Simulation summary

DFT (PBE) gives CdSbS₂Br in C2/m a formation energy from the elements of -0.52 eV per atom.
HSEsol gives In₄SnTeBr₄ in P-4m2 a total magnetic moment per atom of 0.00 Bohr magnetons per atom.
AFQMC on cohesion (with the RPA's size correction) predicts that thallium(I) fluoride in Fm-3m has an AFQMC cohesive energy of 3.43 eV per atom and a ratio of the correlation contribution to the total cohesive energy of 46 %. Measurements on TlF (Pbcm) find a cohesive energy of 3.02 eV per atom (heats of formation).
DFT (r2SCAN) predicts that Rb₄Ti₄Si₃O₁₆ in R3m has a volume of 17.1 Å³/atom.
DFT (PBE) predicts that LiVFeSi (lithium vanadium iron silicide) in F-43m has a computed smallest direct gap of 1.01 eV.
DFT (PBE) predicts that potassium tetrafluoroargentate(III) in I4/mcm has a formation energy from the elements of -1.77 eV per atom.
r2SCAN+U predicts that K₂NiCoF₆ (potassium nickel cobalt fluoride) in P4/mmm has a largest site-resolved magnetic moment of 2.62 μB, a magnetization of 0.00 T and an E(lowest non-FM order) − E(FM) of -62 meV per magnetic atom.
r2SCAN+rVV10 gives K₄CrAgAs₂ (potassium chromium silver arsenide) in Pmma a volumetric mass density of 3.30 g/cm^3, an E_hull (compound itself excluded from the hull) of 57 meV atom⁻¹ and a cohesive energy of 2.47 eV per atom.